DFT results

formula	space group	system	theory	remark	net magnetization [μB per atom]
BaSrCaFeO6	F-43m, cubic	-	r2SCAN meta-GGA	-	0.4
thortveitite-type Cr2P2O7	-	-	optB88-vdW+U+SOC	not the ground state	0.7
Sr2Mn2OTe2F2	I4/mmm	-0.5% uniaxial strain along [110]	LDA+U	-	0.0
FeCo2Pb	Fm-3m, cubic	on the lattice of FeCo2Ge	TM	-	1.3
Ti2NbCo6Ga3	Immm, orthorhombic	-	DFT (PBEsol)	-	0.3
Cs2V2Br5Cl	Amm2, orthorhombic	-	HISS	not the ground state	0.6
Sc2NbVSi2	P-4m2	-	PBEsol+SOC	doubtful	0.1
MgLaMn2Al	F222, orthorhombic	-	AM05	-	0.4